| Formula | Space group | Theory | Result |
|---|---|---|---|
| YRh2Si2 | I4/mmm | r2SCAN meta-GGA | volume 16 Å³/atom |
| Sc2InS4 | Fd-3m | r2SCAN meta-GGA | mass per unit volume 3.49 g/cm^3; energy relative to competing phases 59 meV atom⁻¹; atomisation energy per atom 4.89 eV atom⁻¹; total density of states (TDOS) at EF 0.43 per eV per atom |